First-principles data

compound, symmetry, functional, formation energy [eV per atom]
Cs2Br5F, "P4mm, no. 99", r2SCAN+rVV10, -1.24
Cu2ZrCl6, "C2, no. 5", r2SCAN+rVV10, -1.47
PtAlSi, "F-43m, no. 216", DFT (r2SCAN), -0.80
Zr2PbC MAX phase, -, r2SCAN+rVV10, -0.82
K2Pd3O4, "R-3m, no. 166", DFT (PBEsol), -0.80
Nb2B3Cl, "Cmcm, no. 63", r2SCAN+rVV10, -0.93
KLiCdS2, I-4m2, DFT (r2SCAN), -1.22
KYTe2, "R-3m, no. 166", hybrid DFT (HSE06), -1.62